Task: estimate the HSE06 with spin–orbit coupling result for In0.3125Al0.6875As0.9375P0.0625/In0.125Al0.875As0.0625P0.9375 on Al0.625Ga0.375As(001).
Answer: CBO (In0.125Al0.875As0.0625P0.9375 relative to In0.3125Al0.6875As0.9375P0.0625) -0.388 eV, VBO (In0.3125Al0.6875As0.9375P0.0625 relative to In0.125Al0.875As0.0625P0.9375) 0.531 eV, calculated energy gap of In0.3125Al0.6875As0.9375P0.0625 1.786 eV and calculated energy gap of In0.125Al0.875As0.0625P0.9375 1.930 eV

Q: What does r²SCAN+rVV10 give for HoHg(110) deposited on TiAl3(112)?
A: The separation work is 2.36 J/m^2, the shortest interfacial contact distance is 2.69 angstrom and the contact potential difference Φ(HoHg) − Φ(TiAl3) is -0.44 eV.

Q: What does r²SCAN+rVV10 with HSE06 band edges give for Rb2PtS2(011) deposited on Zn2SnO4(010) [spinel (110)]?
A: The VBO (Rb2PtS2 relative to Zn2SnO4) is 1.34 eV and the CBO (Rb2PtS2 relative to Zn2SnO4) is 0.93 eV.

Q: What does r²SCAN+rVV10 give for CuZn(110)/MoC(10−11) (tungsten carbide type)?
A: The ideal work of separation (W_sep) is 2.80 J/m^2, the W_adh (upper limit 2 × metal surface energy) is 2.80 J/m^2, the wetting angle is 43 degrees and the interfacial distance is 2.16 angstrom.

Q: What does r²SCAN with HSE06 band edges give for HfRu on CdSe(0001) (remark: this method failed its lab check)?
A: The Schottky barrier height for electrons is -0.27 eV and the Schottky barrier height for holes is 1.69 eV.

Task: estimate the r²SCAN+rVV10 with HSE06 band edges result for the PtCoO2(0001)/GeAsSe(001) interface (remark: this method failed a lab check: a barrier's change between two metals on one substrate).
Answer: Schottky barrier height for electrons 1.11 eV and Schottky barrier height for holes 1.17 eV

Task: estimate the r2SCAN result for crystalline W3Pb on a-HfO2 (remark: a learned potential made the glass).
Answer: separated-electrode WF 4.046 eV and work of separation W_sep without relaxation 1.619 J/m^2

Task: estimate the r²SCAN with HSE06 band edges result for ZrSi2 on AlGaN2(0001) (remark: this method failed its lab check).
Answer: Schottky barrier height for electrons 0.95 eV and Schottky barrier height for holes 3.24 eV

Task: estimate the r2SCAN result for an YNi3 contact to GaN(0001).
Answer: interfacial energy σ 1.03 J/m^2

Task: estimate the r²SCAN+rVV10 result for Mo0.75W0.25Te2 on PtSe2.
Answer: binding energy Eb 16.16 meV/Å², interlayer distance 3.656 angstrom and dipole-induced potential step at the interface -0.19 eV

Q: What does r²SCAN+rVV10 give for ZrMo2(110) deposited on Ca2Ge(011)?
A: The shortest interfacial contact distance is 2.51 angstrom and the interfacial dipole shift is 1.55 eV.

Q: What does r²SCAN+rVV10 give for BAs(110) deposited on cubic CdSe(110)?
A: The separation work is 0.76 J/m^2, the shortest interfacial contact distance is 2.08 angstrom and the interfacial dipole shift is 0.50 eV.

Q: What does r²SCAN+rVV10 with HSE06 band edges give for F-43m DyNiSb(100) on P3121 Te(10-10) (remark: 4f levels left out)?
A: The VBO (DyNiSb relative to Te) is 0.04 eV and the CBO (DyNiSb relative to Te) is 0.06 eV.

Q: What does r2SCAN give for FeNi on amorphous ZrO2 (remark: a learned potential made the glass; this method failed a lab check: effective work function on HfO₂)?
A: The EWF is 4.322 eV.

Task: estimate the r²SCAN+rVV10 result for cubic TaN(100) deposited on cubic ZrO2(111).
Answer: shortest interfacial contact distance 2.07 angstrom and interfacial dipole shift -0.03 eV

Q: What does r²SCAN+rVV10 with HSE06 band edges give for the SrSn(001)/cubic La2O3(110) interface (remark: this method failed a lab check: a barrier's change between two metals on one substrate)?
A: The Schottky barrier height for electrons is 1.57 eV and the Schottky barrier height for holes is 3.34 eV.

Task: estimate the r²SCAN+rVV10 result for Co(0001)/ZnF2(100) (rutile type) (remark: the interface didn't stay intact; this method failed a lab check: a work of adhesion's change between two substrates).
Answer: ideal work of separation (W_sep) 0.78 J/m^2, W_adh (upper limit 2 × metal surface energy) 0.78 J/m^2 and wetting angle 134 degrees

Q: What does r²SCAN+rVV10 give for Cmcm BaPd(010) on F-43m ZnSe(100) (remark: this method failed a lab check: work of separation)?
A: The separation work is 1.27 J/m^2.

Q: What does r²SCAN+rVV10 give for TiN(001)/MoN(0001) (δ-MoN type)?
A: The ideal work of separation (W_sep) is 2.41 J/m^2, the W_adh (upper limit 2 × metal surface energy) is 2.41 J/m^2, the wetting angle is 69 degrees and the interfacial distance is 1.90 angstrom.

Q: What does HSE06 with spin–orbit coupling give for the Al0.4375Ga0.5625Sb/GaSb heterojunction grown on InAs(001)?
A: The CBO (GaSb relative to Al0.4375Ga0.5625Sb) is -0.315 eV, the VBO (Al0.4375Ga0.5625Sb relative to GaSb) is -0.189 eV, the calculated energy gap of Al0.4375Ga0.5625Sb is 1.113 eV and the calculated energy gap of GaSb is 0.610 eV.

Task: estimate the r²SCAN+rVV10 result for Fm-3m Pt(100) on I41/a SrZnF4(001).
Answer: shortest interfacial contact distance 2.37 angstrom and interfacial dipole shift 0.82 eV

Q: What does r²SCAN+rVV10 give for 2L-TcO3F?
A: The interfacial work of separation is 0.276 J/m^2, the interlayer shear stiffness is 44.6 GPa/nm and the interlayer gap d_gap (nucleus to nucleus) is 1.071 angstrom.

Q: What does r²SCAN+rVV10 with HSE06 band edges give for WS2(0001) deposited on AlInAs2(112) [zincblende (110)]?
A: The VBO (WS2 relative to AlInAs2) is -0.11 eV and the CBO (WS2 relative to AlInAs2) is -0.01 eV.

Q: What does r²SCAN+rVV10 give for P4mm BaTiO3(100) on P-3m1 CaZn2P2(10-11)?
A: The shortest interfacial contact distance is 2.16 angstrom.

Q: What does r²SCAN with HSE06 band edges give for In3La on amorphous Al2O3 (remark: a learned potential made the glass; doubtful)?
A: The Schottky barrier height for holes is 4.649 eV.

Q: What does r2SCAN give for P substituting for Ge at the NiGe(001)/Ge(001) interface (1.03×10¹⁴/cm²) (remark: the Fermi level reaches a band edge; an idealized interface; this method failed its lab check)?
A: The barrier height for electrons (ΦB,n) is 0.37 eV and the ΦBp is -0.02 eV.

Task: estimate the r²SCAN+rVV10 with HSE06 band edges result for NaErS2(10-14) deposited on BaS(100) (remark: 4f levels left out).
Answer: VBO (NaErS2 relative to BaS) -0.12 eV and CBO (NaErS2 relative to BaS) -0.05 eV

Q: What does r²SCAN+rVV10 give for Mo3Si(100) deposited on Bi2MgO6(100) (remark: this method failed a lab check: work of separation)?
A: The separation work is 4.99 J/m^2.

Q: What does r²SCAN+rVV10 give for TaC(100) deposited on cubic ZnS(110) (remark: this method failed a lab check: work of separation)?
A: The separation work is 0.72 J/m^2.

Task: estimate the r²SCAN+rVV10 result for Pb(111)/Mo2C(111) (ζ-Fe2N type).
Answer: ideal work of separation (W_sep) 2.02 J/m^2, W_adh (upper limit 2 × metal surface energy) 0.93 J/m^2, wetting angle 0 degrees and interfacial distance 1.69 angstrom

Task: estimate the r²SCAN+rVV10 result for Pt3Sn(111)/C(0001) (graphite structure) (remark: this method failed its lab check).
Answer: ideal work of separation (W_sep) 0.50 J/m^2, W_adh (upper limit 2 × metal surface energy) 0.50 J/m^2 and wetting angle 135 degrees

Q: What does r²SCAN+rVV10 give for WSi2(101) deposited on BaMg2Sb2(0001)?
A: The shortest interfacial contact distance is 2.79 angstrom and the interfacial dipole shift is 1.84 eV.